First-principles data

Q: What does r2SCAN+D3(BJ) give for Hf2ZrTiO8 (C222) (+1.2% biaxial strain in the (001) plane)?
A: The electron effective mass is 0.99 m_e.

Q: What does PBEsol give for Hf1 N6 Ti2 W3 (P3m1, No. 156)?
A: The calculated band gap is 0.00 eV.

Q: What does r2SCAN give for Ag3 Fe3 Ga2 (Pmmm, No. 47) (+3.38% shear, axes [010] and [001])?
A: The density of states within about 0.2 eV of the Fermi level is 0.659 states/eV per atom, the spin polarisation near the Fermi level is -53.22 % and the largest spin moment on one atom is 2.949 μB.

Q: What does PBEsol give for Al4 As3 Sb1 (P-43m, No. 215)?
A: The lattice constant a is 5.804 Å, the density is 3.860 g/cm³, the mean distance to the nearest neighbour is 2.499 Å, the shortest distance from As to its first shell of neighbours is 2.484 Å and the longest distance from As to its first shell of neighbours is 2.484 Å.

Task: estimate the LDA result for Ge1 O6 Si2 (C2, No. 5) (ε = +1.6% along [001], all other strain components zero).
Answer: electron effective mass 0.60 m_e

Q: What does LDA give for Al2 Ga3 In1 N6 (Cm, No. 8) (biaxially strained by +1.5% in the (001) plane)?
A: The calculated band gap is 1.97 eV.

Measurements on MgS (Fm-3m) find a density of 2.68 g/cm³ (cubic, theoretical density) and a = 5.202 Å (NaCl type, 298 K).
Q: What does PBE give for rock-salt MgS (Fm-3m, No. 225)?
A: The density is 2.628 g/cm³, the mean distance to the nearest neighbour is 2.611 Å, the lattice constant a is 5.223 Å and the mean distance from the S site to its 6 nearest neighbours is 2.611 Å.

Task: estimate the PBEsol result for HfTiSi4 (F222) (at 2.5 GPa).
Answer: density of states within about 0.2 eV of the Fermi level 0.348 states/eV per atom